Computed values

the gas-phase oxidative addition Rh(CH2CHCH2)(CO)2 + CH3CH2I → Rh(CH2CHCH2)(C2H5)I(CO)2 by ωB97M-V//ωB97X-D3(BJ) => Eckart tunneling coefficient of the highest-lying transition state at 100 °C 1.1, Eckart tunneling coefficient of the highest-lying transition state at 200 °C 1.1, Eckart tunneling coefficient of the highest-lying transition state at 300 °C 1.1, Eckart tunneling coefficient of the highest-lying transition state at 400 °C 1
gas-phase reaction Al(MeCp)I2 → Al(MeCp)I + I by r²SCAN-D4//PBE0-D3(BJ) (remark: not checked against measurements) => enthalpy of reaction at 298 K 299.4 kJ mol⁻¹
product complex of the gas-phase reaction Hf(CH3)2Cp2 + SiH(OSiH3)3 → HfH(CH3)2Cp + Si(OSiH3)3(cyclo[CHCHCHCHCH]), singlet; second reactant: a molecular model of a hydride; surface modeled: silica by ωB97M-V//ωB97X-D3(BJ) (remark: not checked against measurements) => H − H(separated reactants) at 298 K 111.2 kJ mol⁻¹
gaseous Si(NHSiMe3)⁺, singlet, cation of: (trimethylsilylamido)silicon by ωB97X-D3(BJ) => centre-to-ligand Si–N distance 1.637 Å
H-terminated Si(001)-(2×1), band of the Si-H stretch of SiH2 bonded to two Si (the lower in wavenumber of 2 such; one mode per cell) at the reacting site before the step H* + H* → H2(g) (with both atoms from the first of two neighbouring top atoms that aren't dimerised (SiH-H and GeH-H); each site atom also has an outer H), cell area 2.4 nm² by r²SCAN+rVV10 => mean bond distance of the stretching bonds 1.493 Å, bond-parallel Cartesian force constant k∥ between the two bonded atoms 15.9 eV/Å²
Ge-substituted Pbca Hf0.5Zr0.5O2 (antipolar orthorhombic), Ge/(all cations) = 3.12%, relaxed lattice parameters and positions (zero stress), one Zr16Hf15GeO64 SQS, no configurational averaging by HSE06 on r²SCAN+rVV10 geometries (remark: not checked against measurements) => computed electronic band gap (counting any defect levels) 5.14 eV
monoclinic HfO2, substitutional silicon on the hafnium site, μ_tot(q = +1) = 1 μB, μ_tot(q = 0) = 0 μB by HSE06 (remark: from an extrapolated curve; such barriers missed their lab check, and real ones can be far lower) => Marcus barrier for conduction-band electron capture by the +1 charge state 2.30 eV
Cr3Si-type Nb3Si, after r2SCAN structural relaxation by r²SCAN + Boltzmann transport with a constant mean free path (remark: this method missed its lab check; the lattice has imaginary phonons at 295 K in one or more functionals) => initial slope dρ_H/dB of the ordinary Hall resistivity at 295 K (negative if electron-like) 1.66 ×10⁻¹⁰ m³/C